We ran ωB97M-V with measured sublimation enthalpies and rev-vdW-DF2's formation energy of the solid on the reaction NbCl5(g) + 13/12 Si3H8(g) → NbSi2(s) + 5/4 SiCl4(g) + 13/3 H2(g) (remark: this method missed its lab check) and found that its reaction enthalpy at 298 K is -4.15 eV.

We ran ωB97M(2) with measured sublimation enthalpies on the reaction MoH2Cp2(g) + 4 CH3CH2OH(g) → Mo(s) + 4 CH3CHO(g) + 5 C2H4(g) (remark: the same calculation in ωB97M-V missed its lab check) and found that its reaction enthalpy at 298 K is 3.18 eV.

When the reaction Ru(tmm)(CO)3(g) + 2 N2H4(g) → Ru(s) + 2 C2H4(g) + 3 CO(g) + 3 H2(g) + 2 N2(g) (tmm: trimethylenemethane) is calculated with ωB97M-V with measured sublimation enthalpies (remark: this method missed its lab check), the reaction enthalpy at 298 K is -0.36 eV.

We ran ωB97M(2) with measured sublimation enthalpies on the reaction Rh(CH2CHCHCH2)Cp(g) + 47/2 H2O2(g) → Rh(s) + 9 CO2(g) + 29 H2O(g) (remark: the same calculation in ωB97M-V missed its lab check) and found that its reaction enthalpy at 298 K is -78.86 eV.

When the reaction MoO2Cl2(g) + 5 SiH3N(CH3)2(g) → MoSi2(s) + 5 CH3NCH2(g) + SiCl2(g) + 2 SiO(g) + 10 H2(g) is calculated with ωB97M(2) with measured sublimation enthalpies and rev-vdW-DF2's formation energy of the solid (remark: the same calculation in ωB97M-V missed its lab check), the reaction enthalpy at 298 K is 7.51 eV.

When the reaction Ir(cod)Cp(g) + 5/4 CH3CH2OH(g) → Ir(s) + 13/8 cod(g) + 5/4 CH3CHO(g) (cod: 1,5-cyclooctadiene) is calculated with ωB97M-V with measured sublimation enthalpies (remark: this method missed its lab check), the reaction enthalpy at 298 K is 0.29 eV.

When the reaction NiCp(NO)(g) + 2/3 Si3H8(g) → NiSi2(s) + 2 C2H2(g) + CO(g) + 5/3 H2(g) + NH3(g) is calculated with ωB97M-V with measured sublimation enthalpies and rev-vdW-DF2's formation energy of the solid (remark: this method missed its lab check), the reaction enthalpy at 298 K is -1.22 eV.

We ran CCSD(T) with measured sublimation enthalpies and rev-vdW-DF2's formation energy of the solid on the reaction TiF4(g) + 3/2 Si2Cl6(g) + 9/2 H2(g) → TiSi2(s) + SiF4(g) + 9 HCl(g) and found that its reaction enthalpy at 298 K is 4.22 eV.

When WSi2(s) formation via W(CO)6(g) + 2 SiH3CH3(g) → WSi2(s) + 6 CO(g) + 2 H2(g) + 2 CH4(g) is calculated with ωB97M(2) with measured sublimation enthalpies and rev-vdW-DF2's formation energy of the solid (remark: the same calculation in ωB97M-V missed its lab check), the reaction enthalpy at 298 K is 1.70 eV.